Computed values

crystal	system	functional	remark	d(I–Si) at the transition state for the bond being cleaved [Å]	magnitude of the imaginary vibrational wavenumber at the saddle point, slab kept rigid [cm⁻¹]	q_ads(TS), net Bader charge [e]	zero-point energy contribution to the forward activation barrier [eV]
the reaction SiH2I2* → SiH2I* + I* on Si-terminated IrSi(011) (axes b < a < c) precovered with 2.5 CH2CHCH2 per nm²	1.57 nm² cell	rev-vdW-DF2	the saddle is mainly another motion than the bond's breaking	2.54	92	0.06	-0.08